Simulation summary

| Crystal | Symmetry | Theory | Remark | Result |
|---|---|---|---|---|
| IrTiF₅ | Cm | r2SCAN+U | the magnetic order is undecided | maximum local moment m_max 0.84 Bohr magnetons; saturation magnetization 0.09 T |
| CuCr₂V | P4/nmm | r2SCAN | - | maximum local moment m_max 2.40 Bohr magnetons; saturation magnetization 0.00 T; magnitude of the spin polarization at the Fermi level 0.00 % |